DFT results

IrCo₂Ni (P6̄m2) / DFT (PBEsol) / net moment: 1.12 μB/atom